(001) palladium phosphide sulfide surface [P2_13], 11.6 Å film by PBEsol -> ionization potential 5.2 eV
(11-20) AlHPRb surface [P6_3mc], 4.0 Å film by PBEsol -> ionization potential 3.8 eV